Zn on Si's site next to a vacancy of Si in diamond cubic Si (space group Fd-3m) (charge -2, spin 1, about C3v symmetry, nucleus: Si with 4 Si at 2.36 to 2.37 Å, 3.99 Å from the atom with the most spin, mean of 3 alike) was studied in HSE06 hybrid DFT (remark: the isotropic part lacks core polarization), where its ²⁹Si principal hyperfine coupling constant (smallest in magnitude) equals -8.87 MHz, its middle principal silicon-29 HFC value by magnitude equals -9.15 MHz and its silicon-29 hyperfine interaction along the principal axis of strongest coupling equals -13.6 MHz.
B on Si's site in α-quartz SiO2 (space group P3221) (charge 0, spin 1/2, about C1 symmetry, nucleus: Si with 4 O at 1.60 to 1.66 Å, 1.66 Å from the atom with the most spin) was studied in HSE06 hybrid DFT (remark: the isotropic part lacks core polarization), where its ²⁹Si principal hyperfine coupling constant (smallest in magnitude) equals 37.7 MHz, its middle principal silicon-29 HFC value by magnitude equals 40.0 MHz and its silicon-29 hyperfine interaction along the principal axis of strongest coupling equals 40.9 MHz.
The Al_{Si}–V_{N} center in sinoite (Si₂N₂O) (charge +1, spin 1/2, about C1 symmetry, nucleus: Si with 1 O at 1.59 Å and 2 N at 1.69 Å, 3.12 Å from the atom with the most spin) was studied in HSE06 hybrid DFT (remark: this charge is never the stable one; not fully relaxed; the isotropic part lacks core polarization), where its ²⁹Si principal hyperfine coupling constant (smallest in magnitude) equals -121 MHz, its middle principal silicon-29 HFC value by magnitude equals -122 MHz and its silicon-29 hyperfine interaction along the principal axis of strongest coupling equals -180 MHz.
The Al_{Si}–Oᵢ center in beta-Si₃N₄ (charge 0, spin 1/2, about C1 symmetry, nucleus: Si with 4 N at 1.73 to 1.74 Å, 3.29 Å from the atom with the most spin) was studied in HSE06 hybrid DFT (remark: the isotropic part lacks core polarization), where its ²⁹Si principal hyperfine coupling constant (smallest in magnitude) equals 14.0 MHz, its middle principal silicon-29 HFC value by magnitude equals 15.2 MHz and its silicon-29 hyperfine interaction along the principal axis of strongest coupling equals 15.8 MHz.
Within HSE06 hybrid DFT, B on C's site next to F on C's site in 4H-SiC (space group P63mc) (4H polytype, charge +1, spin 1/2, on the quasi-cubic site of C and the quasi-cubic site of C, about C1 symmetry, nucleus: Si with 2 C at 1.83 to 1.84 Å and 1 B at 1.87 Å, 3.42 Å from the atom with the most spin) (remark: this charge is never the stable one; the isotropic part lacks core polarization) is found to have a ²⁹Si principal hyperfine coupling constant (smallest in magnitude) of -17.1 MHz, a middle principal silicon-29 HFC value by magnitude of -17.6 MHz and a silicon-29 hyperfine interaction along the principal axis of strongest coupling of -69.1 MHz.